Computed values

rev-vdW-DF2 gives tetragonal magnesium lanthanum ruthenium germanide MgLaRu2Ge2 (space group P4mm) a ΔEf of -0.51 eV atom⁻¹.
r2SCAN+D3(BJ)-ATM predicts that orthorhombic sodium aluminum indium hydride Na2AlInH8 (space group Amm2) has a ΔEf of -0.12 eV atom⁻¹.
HSE06 predicts that trigonal lutetium yttrium oxide Lu5YO9 (space group P31m) has a ΔEf of -3.61 eV atom⁻¹.
LDA predicts that rhombohedral Sn3HfS7Se (space group R3m) (remark: doubtful: it includes the strain energy of another functional's geometry) has a ΔEf of -0.78 eV atom⁻¹.